Simulation summary

## CdSiAsP [I212121]
HISS results
remark: doubtful: it includes the strain energy of another functional's geometry
E_mix (ref. CdSiP2 and CdSiAs2, both I-42d): 7.034 meV atom⁻¹

## manganese palladium phosphide MnPdP [P4/nmm]
PBEsol+SOC results
net spin moment: 0.6 μB per atom

## intermetallic FeIr4ZnGa2 [P4/mmm], neutral zinc vacancy (V_Zn), 32-site supercell, all Δμ = 0 relative to the elemental phases
r2SCAN+rVV10 results
remark: doubtful: it includes the strain energy of another functional's geometry
energy of formation: 2.0 eV

## potassium lithium lead oxide K2Li2PbO4 [C2/m]
HSE06 hybrid DFT results
unit-cell parameter a: 12.15 Å
lattice parameter b: 3.375 Å
unit-cell parameter c: 6.338 Å
ρ: 4.959 g/cm^3
average distance from each atom to its closest neighbor: 2.162 Å
interaxial angle β in the conventional cell: 110.6 °

## thortveitite-type indium germanate [C2/m]
ωB97X results
calculated maximum gap around the Fermi energy: 8.724 eV
calculated E_gap (HOMO-LUMO): 8.724 eV
lab value: band gap 4.43 eV

## intermetallic PdCuZnAl [P4mm]
TASK results
electronic DOS in a window of about ±0.2 eV centered on the Fermi energy: 0.252 states/eV per atom
mean Fermi velocity ⟨v_F⟩: 11.46 10⁵ m/s

## platinum iron oxide PtFeO2 [R-3m], (11-20) slab, d_slab = 5.6 Å
r2SCAN meta-GGA results
electronic DOS in a window of about ±0.2 eV centered on the Fermi energy: 0.441 states/eV per atom
spin polarization ratio near the Fermi energy: 32.76 %
maximum local spin moment: 3.932 Bohr magnetons

## SnGe3PbC5 [R3m]
rVV10 results
electronic DOS in a window of about ±0.4 eV centered on the Fermi energy: 0.245 states/eV per atom

## intermetallic Co4Ni [Immm], (001) slab, d_slab = 6.1 Å
r2SCAN meta-GGA results
remark: doubtful: it includes the strain energy of another functional's geometry
specific surface energy: 2.7 J m-2

## HfZr2MoN4 [P3m1]
GAM results
electronic DOS in a window of about ±0.4 eV centered on the Fermi energy: 0.541 states/eV per atom

## Zn2Ge3O8 [C2/m], (100) slab, d_slab = 4.8 Å
HSE06 hybrid DFT results
CBM depth below vacuum: 2.7 eV

## copper manganese selenide Cu4MnSe4 [I-42m]
r2SCAN meta-GGA results
electronic DOS in a window of about ±0.2 eV centered on the Fermi energy: 0.461 states/eV per atom
spin polarization ratio near the Fermi energy: 48.82 %
maximum local spin moment: 3.876 Bohr magnetons

## intermetallic ScNiAl [P31m], gallium atom occupying an aluminum lattice site (Ga_Al), on 1 of 9 sublattice sites
optB88-vdW results
remark: doubtful: the cell's symmetry or starting geometry may have kept it from a lower structure
electronic DOS in a window of about ±0.4 eV centered on the Fermi energy: 0.709 states/eV per atom

## intermetallic Y3Ru3Ga8 [C2/m], iron atom occupying a ruthenium lattice site (Fe_Ru) (4-fold site), on 1 of 6 sublattice sites
r2SCAN+rVV10 results
electronic DOS in a window of about ±0.4 eV centered on the Fermi energy: 0.484 states/eV per atom
spin polarization ratio near the Fermi energy: -2.93 %
net spin magnetic moment per cell: 3.573 Bohr magnetons
maximum local spin moment: 3.020 Bohr magnetons

## TaNbW2Co12 [P3m1], neutral Ta-on-Co antisite (next to 8 Co, 1 Nb and 3 W), 48-atom cell, from the pure elements
r2SCAN meta-GGA results
remark: doubtful: the cells may be in different spin or electronic states, so their differences needn't come from the stated change
energy of formation: 0.0 eV

## intermetallic CaYRhGa [Amm2], lead atom occupying a gallium lattice site (Pb_Ga), dopant: Pb, 14.3%
DFT (PBEsol) results
electronic DOS in a window of about ±0.4 eV centered on the Fermi energy: 0.681 states/eV per atom

## Si4GeCSn2 [Pm]
PET-OMat-S (machine-learned potential) results
volume per atom: 21 Å^3/atom

## barium strontium titanium oxide Ba2SrTi3O9 [Cmm2], neutral oxygen vacancy (V_O) (site 4 of 4), 30-atom host supercell
r2SCAN meta-GGA results
remark: doubtful: the moment doesn't fit the electron count, so bands are partly filled on this k-mesh
net spin magnetic moment per cell: 1.654 Bohr magnetons
maximum local spin moment: 0.223 Bohr magnetons

## orthorhombic perovskite MgTiO3 [Pnma]
DFT (PBEsol) results
heat of formation: -3.0 eV atom⁻¹
lab value: MgTiO3 (trigonal, R-3): formation enthalpy -1572.6 kJ/mol (298 K)

## intermetallic Ti3Ga [Pm-3n]
HSE06 hybrid DFT results
electronic DOS in a window of about ±0.4 eV centered on the Fermi energy: 0.945 states/eV per atom

## AgHg2BSe4 [I-4]
HSE12 results
calculated band gap: 0.9 eV

## WVAsP [Pmn21], (010) slab, d_slab = 11.4 Å
r2SCAN+SOC results
remark: doubtful: it includes the strain energy of another functional's geometry
specific surface energy: 2.1 J m-2

## titanium telluride Ti3Te, (111)-oriented film, roughly 7 Å in thickness, outermost Ti sites occupied by Zr
WC results
electronic DOS in a window of about ±0.2 eV centered on the Fermi energy: 1.050 states/eV per atom

## magnesium mercury zinc telluride MgHgZn4Te6 [Cm], neutral native mercury interstitial (Hg_i), 36-site supercell, all Δμ = 0 relative to the elemental phases
r2SCAN meta-GGA results
energy of formation: 1.4 eV